Formula, Symmetry, Case, Functional, Remark, Result
CaGaSn, P63/mmc, r2SCAN structure, PBEsol + Boltzmann transport with a constant mean free path, the same calculation in r2SCAN missed its lab check, apparent carrier density from the size of the mean Hall coefficient at 295 K 0.216 ×10²² cm⁻³; Hall mobility at 295 K per nm of mean free path 4.06 cm²/(V s)
Al₄Sr₁₀Si₆O, Immm, "r²SCAN geometry, a < b < c setting", HSE06 + Boltzmann transport with a constant mean free path, "the same calculation in r2SCAN missed its lab check; the mean Hall coefficient's sign depends on the scattering that is assumed; so anisotropic that a polycrystal's value can lie far from the mean; numerically unsure, as it hardly conducts in one direction", apparent carrier density from the size of the mean Hall coefficient at 295 K 0.139 ×10²² cm⁻³
BiBa₂Sb₂, Immm, "r²SCAN geometry, a < b < c setting", r2SCAN + Boltzmann transport with a constant mean free path, "this method missed its lab check; without dispersion, so weakly bound layers or chains may lie too far apart; so anisotropic that a polycrystal's value can lie far from the mean", apparent carrier density from the size of the mean Hall coefficient at 295 K 0.452 ×10²² cm⁻³; Hall mobility at 295 K per nm of mean free path 5.02 cm²/(V s)
In₃MgSr, I4̄m2, cell and coordinates from the r²SCAN meta-GGA, LAK + Boltzmann transport with a constant mean free path, the same calculation in r2SCAN missed its lab check; so anisotropic that a polycrystal's value can lie far from the mean, apparent carrier density from the size of the mean Hall coefficient at 295 K 5.50 ×10²² cm⁻³; Hall mobility at 295 K per nm of mean free path 0.444 cm²/(V s)